Cu segregant at the Σ3 (111)[1-10] STGB in bcc Mo, 0.69 nm² per solute atom by DFT-r2SCAN (remark: only its sign was checked against measurements) => free-surface minus interface segregation energy per solute atom (Rice-Wang, negative = embrittling), with the most stable site on either fracture surface -0.28 eV, work of separation with solute minus that without, per area (solute at the most stable site of either fracture surface) -0.07 J/m²
Zn at the Σ7 symmetric tilt GB with (321) boundary plane and [-111] rotation axis in fcc Cu, 0.96 nm² per solute atom by RPBE (remark: only its sign in r2SCAN was checked against measurements) => free-surface minus interface segregation energy per solute atom (Rice-Wang, negative = embrittling), with the most stable site on either fracture surface -0.15 eV
Ta-doped Σ13 (31-40)[0001] symmetric tilt grain boundary in hcp Ru, 0.83 nm² per solute atom by DFT-PBEsol (remark: only its sign in r2SCAN was checked against measurements) => Δ(2γ_int) per solute atom in the Rice-Wang model, solute in the as-cleaved position (negative = embrittling) 0.52 eV
P at the coincidence interface of Ru(0001) with Ta-terminated WC-type TaN(0001), one solute atom per 1.01 nm², matched at 16:13 surface cells, rotated by 13.9°, TaN strained by 2.2% and 2.2% by RPBE (remark: the same calculation in r2SCAN missed its lab check; an idealized interface, with no sites tried inside the TaN; the conductor would break within itself first) => Rice-Wang change in cleavage work per impurity atom (negative when embrittling), impurity left on the TaN side of the cleaved interface -1.71 eV
N at the Σ3 symmetric tilt boundary with (111) boundary plane and [1-10] tilt axis in fcc Ir, 0.77 nm² per solute atom by RPBE (remark: only its sign in r2SCAN was checked against measurements) => Δ(2γ_int) per solute atom in the Rice-Wang model, solute in the as-cleaved position (negative = embrittling) -2.86 eV
Cu impurity at the Sigma 11 (113) symmetric tilt boundary about [1-10] in fcc Rh, 0.84 nm² per solute atom by DFT-r2SCAN (remark: only its sign was checked against measurements) => free-surface minus interface segregation energy per solute atom (Rice-Wang, negative = embrittling), with the most stable site on either fracture surface -0.42 eV, work of separation with solute minus that without, per area (solute at the most stable site of either fracture surface) -0.08 J/m²
θ-CuAl2 (112)[1-10] STGB with interstitial F, 0.83 nm² per solute atom by RPBE (remark: not checked against measurements; the fracture surfaces are metastable) => free-surface minus interface segregation energy per solute atom (Rice-Wang, negative = embrittling), with the most stable site on either fracture surface -1.55 eV
Cl substituting for Si at the (114)[1-10] symmetric tilt grain boundary in C11b MoSi2, one solute atom per 0.81 nm² by RPBE (remark: not checked against measurements; the fracture surfaces are metastable) => Δ(2γ_int) per solute atom in the Rice-Wang model, solute in the as-cleaved position (negative = embrittling) -2.49 eV
interfacial Zr in the Cu(111)/Si3N4(0001) coincidence interface (beta polymorph of Si3N4), interfacial solute density of one atom per 0.50 nm², 9:1 surface cells in coincidence at 0°, Si3N4 side strained by -0.3% and -0.3% by RPBE (remark: the same calculation in r2SCAN missed its lab check; an idealized interface, with no sites tried inside the Si3N4; the conductor would break within itself first; the fracture surfaces are metastable; includes a transfer of charge that parted faces wouldn't have) => Rice-Wang change in cleavage work per impurity atom (negative when embrittling), impurity left on the Si3N4 side of the cleaved interface -0.63 eV
Si at the W(001)/TiN(001) coincidence interface, interfacial solute density of one atom per 0.80 nm², 8:9 surface cells in coincidence at 45°, TiN side strained by -0.2% and -0.2% by DFT-r2SCAN (remark: this method missed its lab check; an idealized interface, with no sites tried inside the TiN) => Rice-Wang change in cleavage work per impurity atom (negative when embrittling), impurity left on the TiN side of the cleaved interface 2.23 eV, change in Griffith work of interfacial separation due to the solute, per unit area, solute on the TiN free surface after cleavage 0.44 J/m²
interstitial oxygen at the Σ3 (112)[1-10] symmetric tilt GB in RuAl (CsCl structure type), 0.87 nm² per solute atom by DFT-r2SCAN (remark: not checked against measurements; the host has moments that may be an artifact) => free-surface minus interface segregation energy per solute atom (Rice-Wang, negative = embrittling), with the most stable site on either fracture surface -1.83 eV, work of separation with solute minus that without, per area (solute at the most stable site of either fracture surface) -0.34 J/m², surface binding energy of the solute with respect to an interstitial site in bulk RuAl, most stable site on either fracture surface, negative for binding -2.44 eV
H at the Rh(111)/TaN(0001) coincidence interface with Ta-terminated WC-type TaN, interfacial solute density of one atom per 1.00 nm², 16:13 surface cells in coincidence at 13.9°, TaN side strained by 1.5% and 1.5% by DFT-r2SCAN (remark: this method missed its lab check; an idealized interface, with no sites tried inside the TaN; the host has moments that may be an artifact; the conductor would break within itself first) => solute-induced change in the work of separation per solute atom in the Rice-Wang model, solute on the Rh side after fracture (negative = embrittling) -0.38 eV, change in work of separation per area for cleavage that leaves the solute on rhodium -0.06 J/m²
Cl substituting for Ti at the coincidence interface of C54 TiSi2(001) with two sheets of graphene, one solute atom per 0.59 nm², matched at 1:4 surface cells, rotated by 0.1°, graphene strained by -2.8% and -3.4%, with a the shortest axis and c the longest by RPBE+D4 (remark: the same calculation in r2SCAN missed its lab check; an idealized interface, with no sites tried inside the graphene; a lower, rearranged form isn't counted) => Rice-Wang change in cleavage work per impurity atom (negative when embrittling), impurity left on the TiSi2 side of the cleaved interface -1.07 eV
Ti at the coincidence interface of Mo(110) with Ru(0001), one solute atom per 1.05 nm², matched at 15:16 surface cells, rotated by 24.7°, Ru strained by 3% and 0.9% by DFT-PBEsol (remark: the same calculation in r2SCAN missed its lab check; an idealized interface, with no sites tried inside the Ru) => solute-induced change in the work of separation per solute atom in the Rice-Wang model, solute on the Ru side after fracture (negative = embrittling) 0.16 eV
H at the Ru(0001)/TiN(111) coincidence interface with Ti-terminated TiN, interfacial solute density of one atom per 1.01 nm², 16:13 surface cells in coincidence at 13.9°, TiN side strained by 0.3% and 0.3% by RPBE (remark: the same calculation in r2SCAN missed its lab check; an idealized interface, with no sites tried inside the TiN; the conductor would break within itself first) => solute-induced change in the work of separation per solute atom in the Rice-Wang model, solute on the Ru side after fracture (negative = embrittling) -0.43 eV
Ru substituting for Ni at the Σ3 (112)[1-10] symmetric tilt grain boundary in NiAl with the CsCl structure, 0.80 nm² per solute atom by RPBE (remark: not checked against measurements) => free-surface minus interface segregation energy per solute atom (Rice-Wang, negative = embrittling), with the most stable site on either fracture surface 0.04 eV